Sc6PAs5(010) slab [C2/m], 5.7 Å film / SG4 (remark: doubtful: it includes the strain energy of another functional's geometry) / surface energy: 1.58 J/m2